Compound  Symmetry  Functional  Remark  Shear modulus (Hill average) [GPa]  Young's modulus (Hill average) [GPa]  Elastic constant C11 [GPa]  Elastic constant C12 [GPa]  Elastic constant C13 [GPa]  Elastic constant C33 [GPa]
CdHgSe2  P-4m2  DFT (PBEsol)  doubtful  13.47  37.18  74.90  33.92  46.71  61.50
Ag3Au3Sn2 intermetallic  P-6m2, hexagonal  MACE-MPA-0 (machine-learned potential)  -  11.81  33.67  85.90  67.18  67.76  95.64